First-principles data

When As$_{\mathrm{Te}}$ (next to 3 Re) in MoRe$_3$S$_4$Te$_4$ [R3m, rhombohedral] (1 of 8 replaced) is calculated with GGA-PBE, the lattice parameter a is 7.179 Å, the lattice parameter c is 17.73 Å, the mean dopant–neighbour distance over the 3 closest atoms is 2.621 Å and the atomic volume change ΔΩ/Ω$_0$ is -0.748 %. When W$_3$Ru$_3$Al$_2$Si [P$\bar{6}$, hexagonal] is calculated with PET-OMat-S (machine-learned potential), the bulk modulus B$_0$ is 215 GPa.